Computed values

| formula | symmetry | theory | reflectance at 450 nm [%] | reflectance at 550 nm [%] | reflectance at 633 nm [%] | reflectance at 650 nm [%] |
|---|---|---|---|---|---|---|
| tetragonal La₅ZnSe₄ | I4/mmm | r2SCAN+rVV10 | 22 | 33 | 46 | 47 |
| triclinic Hg₃SnH₄ | P1̄ | r2SCAN meta-GGA | 57 | 55 | 72 | 73 |
| monoclinic Rh₆Pt | C2/m | r2SCAN meta-GGA | 77 | 82 | 83 | 83 |
| Mg6Ni2In | Immm | r2SCAN meta-GGA | 70 | 69 | 66 | 66 |
| Bi3In3S8 | R-3m | r2SCAN+rVV10 | 31 | 27 | 27 | 27 |
| orthorhombic Y₂Rh₄Ga₅ | Fmmm | r2SCAN meta-GGA | 41 | 50 | 51 | 52 |
| Ca4CuIn | C2/c | r2SCAN meta-GGA | 58 | 67 | 68 | 68 |
| tetragonal La₂Au₃ZnGe₄ | P4̄m2 | r2SCAN meta-GGA | 55 | 56 | 53 | 53 |
| cubic TiMo₂Al | F4̄3m | r2SCAN meta-GGA | 56 | 55 | 54 | 55 |
| Y3Rh7P2 | Cmmm | r2SCAN meta-GGA | 55 | 58 | 59 | 59 |
| G-phase Ta₆Ni₁₆Si₇ | - | r2SCAN meta-GGA | 52 | 56 | 57 | 55 |
| HfNb5 | Cmmm | r2SCAN meta-GGA | 52 | 51 | 57 | 59 |
| orthorhombic Ca₃Pt₄Si₄ | Immm | r2SCAN meta-GGA | 51 | 55 | 56 | 56 |
| rhombohedral CsRu₂O₈ | R3̄m | r2SCAN meta-GGA | 21 | 17 | 15 | 15 |
| tetragonal Ba₂SrPd₄Sn₃ | P4̄m2 | r2SCAN meta-GGA | 40 | 40 | 54 | 54 |
| tetragonal LaIrAsF | P4/nmm | r2SCAN meta-GGA | 44 | 44 | 45 | 44 |
| Ta2VPt | P42/mmc | r2SCAN meta-GGA | 63 | 62 | 63 | 63 |
| ZrTi2Se6 | C2/m | r2SCAN+rVV10 | 25 | 33 | 49 | 51 |
| Sc5RuAu4 | P4/mmm | r2SCAN meta-GGA | 34 | 40 | 44 | 46 |
| hexagonal CaPd₃Si₂ | P6/mmm | r2SCAN meta-GGA | 44 | 49 | 55 | 56 |
| rhombohedral Sc₃ZrAl₈ | R3m | r2SCAN meta-GGA | 56 | 63 | 63 | 62 |
| CoAl3 | C2/m | r2SCAN meta-GGA | 52 | 49 | 49 | 49 |
| orthorhombic copper(III) oxide | Cmmm | r2SCAN meta-GGA | 45 | 44 | 45 | 46 |
| hexagonal Sc₃CuIn₃Si₂ | P6̄2m | r2SCAN meta-GGA | 51 | 51 | 55 | 55 |